DFT results

LAK on r²SCAN geometries run on ZnO (P63mc) at a doping level of 1.2×10²¹ cm⁻³ (2.78% substitution of Zn by Y), periodic array of neutral dopants, at the undoped r2SCAN lattice, no spin-orbit coupling (remark: not checked against measurements) finished: Fermi level referenced to the CBM in the charged, jellium-compensated undoped cell with as many conduction electrons = 1.185 eV
optB88-vdW on rev-vdW-DF2 geometries run on pristine α-Al2O3(0001), ordered monolayer of the sulfonic acid C4H10O3S (R-SO3H → RSO3* + H*, R = butyl, H* on a surface anion), 3.41 molecules per nm², 2 per cell (remark: this kind of calculation missed its lab check; such changes were mostly too negative) finished: work function change upon coating (vacuum level shift, no band bending) = -0.03 eV
transition-state theory on rev-vdW-DF2//r²SCAN+rVV10 run on hydroxylated monoclinic ZrO2(-111) facet bearing 4.5 bridging OH groups per square nanometer, reaction O-H* + HfCl4 → O-HfCl3* + HCl at a full inhibitor layer of butanal (bound by butanal + H* → C4H9O*; 3.0 per nm²), less one molecule per cell,, 1.33 nm² cell, gas at 10 Pa (remark: not checked against measurements; from a constrained structure, not a true saddle; the true top may be higher; with estimated vibrations) finished: Ea(from adsorbed state, 250 °C) in the Arrhenius rate law = 0.49 eV, log10[k(250 °C)/s⁻¹] for the adsorbed precursor state reacting = 8.4, log10 of the probability of reaction per gas-surface collision at 250 °C = 0.0
ωB97M-V without VV10//ωB97X-D3(BJ) run on gaseous Ir(iPr-amd)(CO), name: carbonyl(N,N'-diisopropylacetamidinato)iridium (remark: not checked against measurements) finished: static isotropic electronic polarizability α_iso = 25.3 Å3